DFT results

## amorphous multicomponent oxide with In, Ga and Zn cations in a mole ratio of 1:2:1, O atom (bonded to 1 In and 2 Ga; 3.03 Å from the defect) at an O vacancy holding one H (charge +1; as H on metal; the missing O was bonded to 3 In and 1 Ga; nearest metals In at 1.9 Å, In at 2.5 Å, In at 2.6 Å, Ga at 2.7 Å and Zn at 3.0 Å)
r2SCAN results
remark: not checked against measurements; a learned potential made the glass; includes a lasting rearrangement of the glass; without the cell's charged background, about 0.2 eV higher per unit of positive charge; with the core hole its sign may differ
initial-state oxygen 1s core-electron binding energy minus its mean value in the film without defects: 0.24 eV
O 1s binding energy shift without final-state effects, relative to the same atom in the absence of the defect: -0.22 eV

## the aqueous cleavage of the Si-Si bond of Si(SiH3)F2-SiH3 (a cluster model of silicon) by HF with HCl, 3 further explicit waters, etchant at 1 mol/L, its parts already together, associative path
LC-ωPBE-D3(BJ)/SMD//B3LYP-D4 results
remark: this method missed its lab check
activation free energy at 25 °C (largest rise from the reactants or any earlier minimum): 123.1 kJ/mol
log10 of the reaction rate per bond in 1/s from the Eyring equation at 25 °C with the preassociated etchant complex at 1 M: -8.8

## AbC BcA stacking configuration of the parallel PtSe2-on-HfSe2 bilayer, stacking written from the bottom layer up, anion sites capitalized, lattice mismatch fully accommodated by strain
LDA results
remark: not checked against measurements
valence band maximum with respect to the top-surface vacuum level: -5.594 eV
CBM vs. vacuum (top surface): -5.292 eV

## amorphous multicomponent oxide with In, Ga and Zn cations in a mole ratio of 3:1:1, Zn atom (bonded to 4 O; 3.85 Å from the defect) at interstitial H (charge -1; as H on metal; nearest metals In at 1.9 Å, In at 2.1 Å, In at 2.9 Å, In at 3.2 Å and In at 3.7 Å)
HSE06 on r2SCAN geometries results
remark: such values missed their lab check; a learned potential made the glass; usually not the lowest form at this charge; includes a lasting rearrangement of the glass; the sign means little, as η is near 1
⁶⁷Zn C_Q: 8.7 MHz

## gas-phase reaction W(NtBu)2Cl2 → W(NtBu)2Cl + Cl
PBE0-D3(BJ) results
bond dissociation energy at 298 K (as an enthalpy): 442.6 kJ/mol
entropy of reaction, ΔS_rxn (T = 298 K, P = 1 bar): 155 J/(mol K)

## amorphous multicomponent oxide with In, Ga and Zn cations in a mole ratio of 5:1:3, In atom (neighbours O at 2.14, 2.18, 2.27, 2.28, 2.31 and 2.33 Å; nearest metal In at 3.15 Å; 4.12 Å from the defect) at an O vacancy (charge +1; the missing O was bonded to 4 In; nearest metals In at 2.0 Å, In at 2.0 Å, In at 2.3 Å, In at 3.6 Å and In at 3.7 Å)
HSE06 on r2SCAN geometries results
remark: not checked against measurements; a learned potential made the glass; it may ionize in a larger cell; this method's Ga and In couplings were 30 to 70% too small in two measured radicals; the isotropic part lacks core polarization; this form is never the stable one in HSE06
Fermi contact term for ¹¹⁵In: 108 MHz
smallest-magnitude principal value of the ¹¹⁵In hyperfine tensor: 107 MHz
¹¹⁵In A-tensor principal value (middle by absolute value): 108 MHz
¹¹⁵In A-tensor principal value (largest by absolute value): 109 MHz

## beta-Si3N4, Ta(i), ground-state structure at each charge state q
r2SCAN results
remark: the supercell may bias an open shell's anisotropy; not checked against measurements
strain derivative of the defect formation energy, dE_f/dε, for biaxial tension in the (001) plane, q = +2, EF at the VBM: -126 meV/%
dE_f/dε (uniaxial stress ∥ [100], tensile ε > 0, q = +2, EF = E_VBM): -37 meV/%

## H2 on Al/Ni-terminated NiAl(110) with 12.8 preadsorbed Al atoms/nm², supercell area of 0.94 nm²
rev-vdW-DF2 results
net Bader charge of the adsorbate: -0.02 e
ΔΦ (after minus before adsorption): -0.01 eV
maximum harmonic vibrational wavenumber of the adsorbate: 4270 cm-1